Calculated properties

Q: What does transition-state theory on RPBE//r2SCAN+rVV10 give for the reaction O-Al(iBu)2* + NH3 → O-Al(iBu)(NH2)* + isobutane (co-reactant's ligand exchange; following O-H* + Al(iBu)3 → O-Al(iBu)2* + isobutane; the grafted Al is bonded to one O and one OH of the surface) on α-cristobalite SiO2(101) with 4.9 single silanols per nm² (1.63 nm² cell) (remark: r2SCAN+rVV10 missed its lab check on barriers; a barrierless path may exist)?
A: The log10 reaction rate (s⁻¹ per free site, from the gas, 1 Torr, 200 °C) is 0.2, the log10 reaction rate (s⁻¹ per free site, from the gas, 1 Torr, 300 °C) is 0.5, the log10 reaction rate (s⁻¹ per free site, from the gas, 1 Torr, 400 °C) is 0.8, the log10(k/s⁻¹) from the adsorbed state at 100 °C is 1.9, the log10(k/s⁻¹) from the adsorbed state at 200 °C is 4.1 and the log10(k/s⁻¹) from the adsorbed state at 300 °C is 5.6.